First-principles data

Ta$_2$O$_5$ (space group Pmm2), (001)-plane biaxial strain: +1% by GGA-PBEsol → maximum distance from Ta to its first-shell neighbors 2.385 Å, out-of-plane strain ε$_⊥$ for the (001) orientation -0.608 %
PdTa2S2Se4 (space group C2/m), -1% biaxial strain in the (010) plane by PBE+D3(BJ) → maximum distance from Ta to its first-shell neighbors 2.719 Å, out-of-plane strain ε$_⊥$ for the (010) orientation 0.260 %
HfTaNbZrO$_8$ (space group Cmm2) by r²SCAN → maximum distance from Ta to its first-shell neighbors 2.015 Å
Ta$_4$Co$_6$RhCu (space group Cm), P = 4.5 GPa by GGA-PBEsol → maximum distance from Ta to its first-shell neighbors 2.940 Å, volumetric strain -1.648 %
TaVCN (space group Pmm2) by r²SCAN → maximum distance from Ta to its first-shell neighbors 2.241 Å
Ta$_2$NbSi$_6$ (space group C222), ε_[010] = +2.4%, uniaxial by GGA-PBEsol → maximum distance from Ta to its first-shell neighbors 2.823 Å, mean transverse normal strain -0.385 %
GeTaCSn (space group Pmm2), P = 15 GPa by GGA-PBE → maximum distance from Ta to its first-shell neighbors 2.025 Å, volumetric strain -12.80 %
TiTaAl$_4$ (space group Amm2), ε_[010] = -2%, uniaxial by GGA-PBEsol → maximum distance from Ta to its first-shell neighbors 2.985 Å, mean transverse normal strain 0.573 %
TaMo$_3$Se$_8$ (space group Imm2) by PBE+D3(BJ) → maximum distance from Ta to its first-shell neighbors 2.567 Å
TiTaWMo (space group Cmm2), (010)-plane biaxial strain: -0.8% by LDA → maximum distance from Ta to its first-shell neighbors 2.769 Å, out-of-plane strain ε$_⊥$ for the (010) orientation 0.907 %
Ti$_2$TaNb$_3$N$_6$ (space group Cm), (100)-plane biaxial strain: -2.4% by GGA-PBE → maximum distance from Ta to its first-shell neighbors 2.173 Å, out-of-plane strain ε$_⊥$ for the (100) orientation 1.040 %
TaTiRu$_2$Rh$_2$Co$_2$ (space group Pmmm), (001)-plane biaxial strain: -1.2% by GGA-PBEsol → maximum distance from Ta to its first-shell neighbors 2.685 Å, out-of-plane strain ε$_⊥$ for the (001) orientation 1.318 %